Simulation summary

HSE06 hybrid DFT run on PtRhSi2Y (space group Cmme), lutetium-for-yttrium substitution, site fraction 1/6 finished: electronic DOS in a window of about ±0.4 eV centered on the Fermi energy = 0.257 states/eV per atom
GGA-PBEsol run on Ag6Ca5Sr (space group P2/m), neutral calcium-site vacancy (site 2 of 3), supercell size: 24 atoms finished: electronic DOS in a window of about ±0.4 eV centered on the Fermi energy = 0.605 states/eV per atom
r2SCAN meta-GGA run on C5Ta2Ti2W (space group R3m), neutral carbon-site vacancy (next to 3 Ta and 3 W), supercell size: 40 atoms finished: electronic DOS in a window of about ±0.4 eV centered on the Fermi energy = 0.317 states/eV per atom
GGA-PBEsol run on MnCuGa (space group P-62m) finished: electronic DOS in a window of about ±0.4 eV centered on the Fermi energy = 0.566 states/eV per atom, spin polarization near EF = -38.66 %, largest local spin magnetic moment μ_spin = 3.011 Bohr magnetons
r2SCAN+D3(BJ)-ATM run on CaCuO2 (space group Cmcm) (remark: doubtful: the k-points may have missed a band edge, or a crossing of bands) finished: electronic DOS in a window of about ±0.4 eV centered on the Fermi energy = 0.173 states/eV per atom
GGA-PBEsol run on Fe3AuO (space group Cmcm), N substituting for O, 1 in 6 finished: electronic DOS in a window of about ±0.4 eV centered on the Fermi energy = 0.757 states/eV per atom, spin polarization near EF = -46.39 %, M_tot per cell = 49.45 Bohr magnetons, largest local spin magnetic moment μ_spin = 2.796 Bohr magnetons
r2SCAN meta-GGA run on Nb9Ta2 (space group C2/m), neutral niobium-site vacancy (site 3 of 5), supercell size: 33 atoms finished: electronic DOS in a window of about ±0.4 eV centered on the Fermi energy = 1.303 states/eV per atom
GGA-PBEsol run on ZrTaIr2Si2 (space group P21/m), Sc substituting for Ta, 1 in 4 finished: electronic DOS in a window of about ±0.4 eV centered on the Fermi energy = 0.496 states/eV per atom
HSE06 hybrid DFT run on Au3In3S3Te2Se (space group Cm) (remark: doubtful: this method may have relaxed the cell to another structure than the given one) finished: electronic DOS in a window of about ±0.4 eV centered on the Fermi energy = 0.175 states/eV per atom, mixing enthalpy with respect to R3m AuInSTe and R3m AuInSSe = -0.980 meV atom⁻¹
GGA-PBEsol run on Ba2O6OsRh (space group R-3) finished: electronic DOS in a window of about ±0.4 eV centered on the Fermi energy = 0.451 states/eV per atom, spin polarization near EF = 27.86 %, largest local spin magnetic moment μ_spin = 1.499 Bohr magnetons
r2SCAN meta-GGA run on AlCoIrTa (space group P4mm), neutral aluminum-site vacancy, supercell size: 32 atoms finished: electronic DOS in a window of about ±0.4 eV centered on the Fermi energy = 0.666 states/eV per atom
GGA-PBEsol run on BiPd2 (space group P-62m), silver-for-palladium substitution (13-fold site), site fraction 1/18 finished: electronic DOS in a window of about ±0.4 eV centered on the Fermi energy = 0.482 states/eV per atom
r2SCAN meta-GGA run on CaGdLi2Pb2 (space group C2/m) finished: electronic DOS in a window of about ±0.4 eV centered on the Fermi energy = 0.397 states/eV per atom, spin polarization near EF = -7.55 %, largest local spin magnetic moment μ_spin = 7.178 Bohr magnetons
GGA-PBEsol run on NiS6Ta3 (space group P6322) finished: electronic DOS in a window of about ±0.4 eV centered on the Fermi energy = 0.509 states/eV per atom, spin polarization near EF = 0.29 %, largest local spin magnetic moment μ_spin = 0.679 Bohr magnetons
DFT-LDA run on AlCoCuNi (space group F-43m), tin-for-aluminum substitution, site fraction 1/8 finished: electronic DOS in a window of about ±0.4 eV centered on the Fermi energy = 0.851 states/eV per atom
GGA-PBEsol run on Ir5PtSc6 (space group Cmmm) finished: electronic DOS in a window of about ±0.4 eV centered on the Fermi energy = 0.337 states/eV per atom, Voigt–Reuss–Hill shear modulus = 74.87 GPa, Hill-averaged Young's modulus = 196.9 GPa, Poisson's ratio from the Hill-averaged bulk and shear moduli = 0.315, longitudinal acoustic velocity (polycrystalline average) = 4.800 km/s, isotropic aggregate VS = 2.493 km/s